Calculated properties

At the r2SCAN+rVV10 level, the Os(0001)/Si-ended La2SiO5(010) (X1 oxyorthosilicate structure) interface shows an interface distance d_int of 2.07 angstrom.
At the r2SCAN+rVV10 level, a HfZrO4(001) (P2_1) [ferroelectric hafnia (100)]/BaWO4(101) (I4_1/a) stack shows a work of separation per unit area of 0.502 J m⁻², a minimum interfacial distance of 2.13 angstrom and an interface dipole (ID) of 1.66 eV.
According to HSE06 with r2SCAN's spin-orbit shift, monolayer GeS stacked on monolayer PbI2 has a calculated band gap Eg of PbI2 of 2.54 eV and a calculated band gap Eg of GeS of 2.38 eV.
At the r2SCAN+rVV10 level, the Pd(001)/BaO(001) (rock salt structure) interface shows an interface distance d_int of 2.48 angstrom.
At the r2SCAN+rVV10 with HSE06 band edges level, Na3OCl(100) (Pm-3m) grown on SrZrO3(100) (Pm-3m) shows a VBO (Na3OCl relative to SrZrO3) of -0.230 eV and a CBO (Na3OCl relative to SrZrO3) of -1.42 eV.
At the r2SCAN+rVV10 level, a MoO2(100) (P2_1/c)/YSi(010) (Cmcm) stack, fit 3 shows a work of separation per unit area of 2.42 J m⁻², a minimum interfacial distance of 1.85 angstrom and an interfacial contact potential of 1.96 eV.
At the r2SCAN+rVV10 level, P-3m1 ZrSe2(0001) on P63mc ZnO(0001)B, fit 2 shows a work of separation per unit area of 0.637 J m⁻² and a minimum interfacial distance of 2.37 angstrom.
According to r²SCAN, La8Bi5Te in I-4, #82 has a shear modulus of 25 GPa and a modulus of elasticity in tension of 64 GPa.
At the r2SCAN+rVV10 with HSE06 band edges level, the CrB(010) (Cmcm)/Ba2PbO4(001) (I4/mmm) interface (remark: this method failed a lab check: a barrier's change between two metals on one substrate) shows an electron barrier height of -0.193 eV and a hole barrier height of 2.60 eV.
According to HSE06 with r2SCAN's spin-orbit shift, monolayer Sb2Te2Se stacked on monolayer SnSe2 (remark: unreliable, as it has next to no gap) has a calculated band gap Eg of SnSe2 of 1.45 eV and a calculated band gap Eg of Sb2Te2Se of 0.762 eV.
At the r2SCAN+rVV10 with HSE06 band edges level, Pna21 MgSiN2(010) on Fd-3m Si(110) shows a VBO (MgSiN2 relative to Si) of -2.61 eV and a CBO (MgSiN2 relative to Si) of 1.87 eV.
According to r2SCAN+rVV10, a BP(110) (F-43m)/InAs(110) (F-43m) stack, fit 2 has a work of separation per unit area of 1.07 J m⁻², a minimum interfacial distance of 2.10 angstrom and an interface dipole (ID) of 0.846 eV.